Computed values

Calculations on a (100)-oriented surface of CoB (cobalt monoboride) (Pnma) (film thickness 5.1 Å) with DFT-PBE yield a work function of 4.35 eV. Experimentally, Te (hexagonal, P3121) has a work function of 4.95 eV. With DFT-HSE06, we obtain for a (0001)-oriented surface of trigonal tellurium (P3121) (film thickness 4.0 Å) a work function of 4.08 eV. With DFT-r2SCAN, we obtain for the (010) surface of Hf3ZrCN (Amm2) (7.5 Å film) a work function of 3.47 eV. With DFT (LDA), we obtain for a (100)-oriented surface of ZnPtZr4 (C2/m) (film thickness 16.3 Å) a work function of 3.46 eV. Calculations on a two-dimensional (2D) nanosheet of C2AsPTe with DFT (LDA) yield a work function of 4.97 eV. With DFT-PBEsol, we obtain for a (10-10)-oriented surface of FeNi (R-3m) (film thickness 5.0 Å) a work function of 4.66 eV. With DFT-r2SCAN, we obtain for a (110)-oriented surface of AlCo2Ta (P4/mmm) (film thickness 5.9 Å) a work function of 4.55 eV. Calculations on a slab cut parallel to the (010) plane of CoFe3 (t_film ≈ 8 Å, surface ∥ parent {110}_cubic) with rVV10 yield a work function of 5.07 eV. With DFT-PBE, we obtain for a (10-10)-oriented surface of hexagonal nickel monoselenide (film thickness 12.5 Å) a work function of 4.96 eV. When TiO (phase not stated) is measured, the work function is 4.7 eV (photoemission spectroscopy). Calculations on a (11-20)-oriented surface of TiO (titanium(II) oxide) (P-6m2) (film thickness 5.6 Å) with PBEsol+U yield a work function of 3.96 eV. With DFT (LDA), we obtain for a slab cut parallel to the (110) plane of FeCo (roughly 8 Å in thickness, outermost Fe sites occupied by Pt) a work function of 5.67 eV. Calculations on the (110) surface of NiCu3 (Pmmm) (8.3 Å film) with DFT-r2SCAN yield a work function of 4.87 eV. Calculations on a sheet of TaWSe4 (C2/m) (1 layer) with WC yield a work function of 5.46 eV. With r2SCAN+D3(BJ), we obtain for a two-dimensional (2D) nanosheet of 2H-lanthanum(II) bromide (2L) a work function of 4.11 eV. Calculations on a (001)-oriented surface of pyrite-type iridium(IV) oxide (film thickness 12.2 Å) with DFT-r2SCAN yield a work function of 5.52 eV. Calculations on a (010)-oriented surface of Zr2CSi (Pmc21) (film thickness 15.1 Å) with DFT-PBEsol yield a work function of 3.94 eV. With vdW-DF-C09, we obtain for a (11-20)-oriented surface of CdLiO2 (R-3m) (film thickness 8.0 Å) a work function of 5.40 eV. Calculations on a two-dimensional (2D) nanosheet of 3R-niobium(IV) sulfide (R3m) (2L) with optB88-vdW (remark: doubtful: the result may have an error that comes from the set-up or the analysis) yield a work function of 6.33 eV. In experiments on NiSi (Pnma), the work function is 4.82 eV. Calculations on a (001)-oriented surface of MnP-type nickel monosilicide (Pnma) (film thickness 5.5 Å) with vdW-DF-C09 yield a work function of 4.21 eV. Calculations on a (001)-oriented surface of Ag2Li (P2/m) (film thickness 6.7 Å) with PBE+D3 yield a work function of 4.04 eV. Calculations on a slab cut parallel to the (110) plane of ZnPtSc2 (thickness t ≈ 9 Å) with DFT-PBE yield a work function of 3.12 eV. With DFT-r2SCAN, we obtain for a (11-20)-oriented surface of AlCrNbC (P-6m2) (film thickness 4.5 Å) a work function of 3.73 eV. With DFT-r2SCAN, we obtain for a (010)-oriented surface of Al3Cu (C2/m) (film thickness 5.6 Å) a work function of 4.45 eV. As measured, TiN (Fm-3m) has a work function of 4.5 eV. Calculations on the (110) surface of rock-salt TiN (Fm-3m) (7.4 Å film) with vdW-DF yield a work function of 2.95 eV.